First-principles data

Compound  Symmetry  Method  Result
hexagonal Ga₂Sc  P6/mmm  rSCAN  density of states N(E) averaged over approximately EF ± 0.2 eV 0.372 states/eV per atom; Fermi velocity averaged over the Fermi surface 6.087 10⁵ m/s
GaAlNP  Pmc21  PBEsol on HSE06 bands + spin-orbit coupling  300 K electron mobility averaged over x, y and z 731.9 cm² V⁻¹ s⁻¹; Tr(μh)/3 at T = 300 K 94.05 cm² V⁻¹ s⁻¹